(110)-oriented tetragonal HfTi2N2O surface in I4mm, d_slab = 4.3 Å by revPBE → N(E) within ~0.2 eV of EF 0.525 states/eV per atom
monoclinic WReS4 in Cm by PBE+D3(BJ) → N(E) within ~0.2 eV of EF 0.426 states/eV per atom